Compound, Symmetry, Case, Theory, Result
MgZnGe3O8, "Cm, no. 8", "neutral vacant Ge site (site 1 of 2), 26-atom cell", DFT-r2SCAN, calculated widest DOS gap near the Fermi level EF 2.956 eV; calculated ε(lowest unoccupied) − ε(highest occupied) 0.461 eV
Ir3Co(100) surface, "Imm2, no. 44", 5.4 Å film, HSE12s, N(E) within ~0.2 eV of EF 0.388 states/eV per atom; spin polarization P close to the Fermi level 10.14 %; largest single-site spin moment (m_max) 2.633 Bohr magnetons
Pt5B2, "C2/c, no. 15", -, DFT-r2SCAN, shortest interatomic distance d_min 2.098 Å
La2SbSe, "P4/mmm, no. 123", "neutral vacant La site (next to 4 Sb and 2 Se), 32-atom cell, from the pure elements", DFT-r2SCAN, defect formation enthalpy ΔHf 3.30 eV